Simulation summary

r2SCAN predicts that substitutional silver on the palladium site (Ag_Pd) in InLa2Pd2 [P4/mbm] (substituted fraction x = 1/12) has a lattice constant a of 7.963 Å, a lattice constant c of 3.952 Å, a mean distance from the doped site to its 9 nearest neighbours of 3.122 Å and a change in volume per atom of 0.796 %.
MACE-MPA-0 (machine-learned potential) gives Hf2Zr2SO5 [P1] a bulk modulus of 123 GPa.
mBEEF predicts that Ba4MnTaO8 [Cmmm] has a largest spin moment on one atom of 3.742 μB.
r2SCAN gives Sn substituting for As in La5In2As [I4/mcm] (1 in 4) a substitution energy of 0.8 eV.
WC gives an ordered Mg0.4Cd0.4Hg0.2Te(100) slab [Imm2] (6.9 Å thick) (remark: doubtful: it includes the strain energy of another functional's geometry) a surface energy of 0.4 J/m².
r2SCAN gives Ba2CaRuO6 [Fm-3m] (remark: not the ground state) a density of states within about 0.4 eV of the Fermi level of 0.338 states/eV per atom, a spin polarisation near the Fermi level of 97.25 %, a shear modulus (Hill average) of 60.72 GPa, a Young's modulus (Hill average) of 156.3 GPa, an elastic constant C11 of 224.1 GPa and an elastic constant C12 of 71.89 GPa.
MACE-MPA-0 (machine-learned potential) gives Ag4Zn [C2/m] a bulk modulus of 79 GPa.
SevenNet-l3i5 (machine-learned potential) predicts that O6RuSr4 [R-3c] has a bulk modulus of 92 GPa.
r2SCAN predicts that substitutional silicon on the arsenic site (Si_As) in AsMgNaO4 [I-4] (substituted fraction x = 1/5) has a lattice constant a of 5.217 Å, a lattice constant c of 7.765 Å, a mean distance from the doped site to its 4 nearest neighbours of 1.622 Å and a change in volume per atom of -0.132 %.
MVS predicts that a neutral N-on-Ag antisite defect in triclinic AgCN₄H₄ [#2] (40-atom cell) has a calculated widest gap near the Fermi level of 2.031 eV and a calculated gap between filled and empty levels of 0.782 eV.
MACE-MPA-0 (machine-learned potential) gives a neutral arsenic antisite on the phosphorus site (As_P) (site 5 of 6) in ordered Ga0.5Al0.5P0.75As0.25 [P1] (32-atom cell, chemical potentials of the pure elements) a formation energy of 0.3 eV.
BEEF-vdW gives a neutral selenium vacancy (V_Se) (site 1 of 5) in a sheet of Hf2SSe5Ta (27-atom supercell) (remark: doubtful) a density of states within about 0.4 eV of the Fermi level of 0.388 states/eV per atom.
TM gives Ba2Fe3O8Y [P4/mmm] (remark: not the ground state) a density of states within about 0.4 eV of the Fermi level of 0.329 states/eV per atom, a spin polarisation near the Fermi level of -40.63 % and a largest spin moment on one atom of 3.760 μB. In experiments on Ba2Fe3O8Y (P4/mmm), the ordered moment is 3.8 μB (for Fe, 10 K, neutron diffraction).
HSE06 gives an Ir3Ru(10-10) slab [P63/mmc] (9.4 Å thick) a calculated band gap of 0.0 eV.
N12 predicts that Co3In2O8 [C2/m] has a density of states within about 0.4 eV of the Fermi level of 0.612 states/eV per atom, a spin polarisation near the Fermi level of -30.55 % and a largest spin moment on one atom of 0.310 μB.
OFR2 predicts that a neutral silicon antisite on the hafnium site (Si_Hf) in Hf2Mo3Si [P63/mmc] (36-atom supercell) has a density of states within about 0.4 eV of the Fermi level of 0.686 states/eV per atom.
PET-MAD-S 1.6 (machine-learned potential) gives a Bi2Mg3(0001) slab [R-3c] (11.5 Å thick) a surface energy of 0.4 J/m².
PBEsol gives a (110)-oriented film of Ga2IrSc (~8 Å thick, indexed on the ordered crystal's axes, outermost Sc replaced by Hf) a mean distance to the nearest neighbour of 2.516 Å, a height between the outermost atoms of 6.236 Å and a distance from a replaced site to the nearest atom of the rest of the film of 2.525 Å.
rev-vdW-DF2 gives Cu3Ti [Pmmn] a density of states within about 0.2 eV of the Fermi level of 0.684 states/eV per atom.
r2SCAN gives a neutral yttrium antisite on the aluminum site (Y_Al) in Al3FeSn2Y3 [P-62m] (27-atom cell, chemical potentials of the pure elements) a formation energy of 1.2 eV.
PET-OMat-S (machine-learned potential) predicts that a neutral N vacancy in Y4CNS2 [P-3m1] (32-atom cell, from the pure elements) has a formation energy of 4.3 eV.
MACE-MPA-0 (machine-learned potential) predicts that a BaCa8Sr4(110) slab [C2/m] (5.2 Å thick) has a surface energy of 0.4 J/m².
r2SCAN predicts that Br6CsIn2Y [R3] has a lattice constant a of 8.254 Å and a lattice constant c of 20.98 Å.
LDA gives O2RbSc [I-42d] a mean electron effective mass of 0.45 electron masses.